According to DLPNO-CCSD(T)/CBS//B3LYP-D4 plus ωB97M-V/SMD solvation, the aqueous reaction with reactants S(O)₂(OH)(OOH) and SiH(SiH₃)(OSiH₃)₂ and products H₂SO₄ and Si(OH)(SiH₃)(OSiH₃)₂ (undissociated molecules at 1 mol/L in pure water, no explicit solvent) (remark: checked against only a few measurements) has a Δ_rG(25 °C) of -480.3 kJ mol⁻¹.
At the ωB97M-V/SMD//B3LYP-D4 level, the aqueous reaction H15FSi10 (SMILES F[SiH]1[SiH]2[SiH2][SiH]3[SiH2][SiH]([SiH2]2)[SiH2][SiH]1[SiH2]3) + HOCl → HCl + H15FOSi10 (SMILES F[SiH]1O[SiH]2[SiH2][SiH]3[SiH2][SiH]([SiH2]2)[SiH2][SiH]1[SiH2]3) (undissociated molecules at 1 mol/L in pure water, no explicit solvent) (remark: checked against only a few measurements) shows a Δ_rG(25 °C) of -415.4 kJ mol⁻¹ and a reaction electronic energy of -420.1 kJ mol⁻¹.
At the LC-ωPBE-D3(BJ)/SMD//B3LYP-D4 level, the aqueous reaction with reactants NH₂OH and GeH(SiH₃)₃ and products Ge(ONH₂)(SiH₃)₃ and H₂ (undissociated molecules at 1 mol/L in pure water, no explicit solvent) (remark: checked against only a few measurements) shows a Δ_rG(25 °C) of 26.9 kJ mol⁻¹.
According to r²SCAN-D4/SMD//B3LYP-D4, the aqueous reaction HCl + ZrF3(NH2) → NH3 + ZrF3Cl (undissociated molecules at 1 mol/L in pure water, no explicit solvent) (remark: checked against only a few measurements) has a Δ_rG(25 °C) of -90.4 kJ mol⁻¹.
At the r²SCAN-D4/SMD//B3LYP-D4 level, the aqueous reaction C2H12O4Si4 (SMILES C[Si]1(C)O[SiH2]O[SiH2]O[SiH2]O1) + HF → SiF(CH3)2(OSiH2OSiH2OSiH2OH) (undissociated molecules at 1 mol/L in pure water, no explicit solvent) (remark: checked against only a few measurements; the continuum hydrates HF too weakly) shows a Δ_rG(25 °C) of -11.8 kJ mol⁻¹.